Calculated properties

DFT-r2SCAN predicts that FeIrO4 (space group I41md, tetragonal) has a V/N of 10.3 Å³/atom.

DFT-PBEsol gives double perovskite Ca2InTaO6 a mass density of 6.33 g/cm^3 and an energy relative to the most stable decomposition products of -5 meV atom⁻¹.

phonons alone in r²SCAN, at 300 K gives Ti6Al2H (space group Fm-3m, cubic) a conduction-electron mean free path at 300 K calculated with r2SCAN plus any correction for spin-orbit interaction of 3.5 nm and an electron-phonon resistivity ρ_e-ph at T = 300 K of 62.15 micro-ohm cm.

DFT-r2SCAN gives ScIn3S6 (space group I41/amd, tetragonal) a computed band-gap energy of 1.26 eV.

phonons alone in r²SCAN, at 300 K predicts that Ca2Ir3Al9 (space group Cmcm, orthorhombic) has an electronic mean free path ℓ at T = 300 K calculated with r²SCAN of 7.7 nm.

When ZnGeP2 (I-42d) is measured, the thermal conductivity is 0.35 W/(cm K) (chalcopyrite, single crystal). Boltzmann equation in the hybrid HSE06 gives chalcopyrite-type ZnGeP2 a wave-like tunneling fraction of κ_L at 300 K from the Boltzmann transport equation with HSE06 of 0.43 %, a max/min LTC anisotropy at 300 K (DFT-HSE06 + BTE) of 1.05, a smallest eigenvalue of κ_lat (HSE06, phonon BTE, T = 300 K) of 40.05 W/(m K), an avg. phonon linewidth/frequency (300 K, BTE, HSE06) of 0.73 % and an average lattice thermal conductivity at 300 K (HSE06) of 40.7 W/(m K).

r²SCAN, harmonic predicts that Sr6ScAl(BO3)6 (space group R-3, rhombohedral) (element: Sr) has a one-dimensional root-mean-square displacement of strontium at 298 K from r2SCAN of 0.08 Å.

DFT-HSE06 predicts that C2Cl4F2 (space group Pnma, orthorhombic) has a computed direct gap E_g^dir of 6.56 eV.

DFT-HSE06 predicts that NaSnSbTe3 (space group P3m1, trigonal) has a heat of formation of -0.42 eV/atom.

DFT-r2SCAN predicts that GdNi2 (space group Fd-3m) has a B_0 of 125 GPa.

r²SCAN+U predicts that MnReF6 (space group R-3, rhombohedral) has a lowest zone-centre optical mode frequency of 108 1/cm.

DFT-r2SCAN predicts that a (11-1) slab of Ag2Ga2Te3Se (space group C2, monoclinic) has a surface energy γ of 0.29 J/m².

DFT-HSE06 predicts that Sc3GaO6 (space group Ia-3, cubic) (temperature: 300) has a HSE06 lattice thermal conductivity κ_lat in the c direction at 300 K from the phonon Boltzmann equation of 5.73 W/(m K).

DFT-r2SCAN gives Sr2YSbO6 (space group Fm-3m, cubic) a B_0 of 147 GPa.

DFT-r2SCAN gives a (013) slab of HfNiSi (space group Pnma, orthorhombic) (nonmagnetic calculation) a vacuum work function of 4.23 eV.

DFT-r2SCAN predicts that MgV4W5 (space group P4/mmm, tetragonal) has a v_F (rms) of 3.84 10⁵ m/s, a plasma frequency along the a axis of 5.31 eV, a plasma frequency along the b axis of 5.31 eV and a ħω_p,c of 2.57 eV.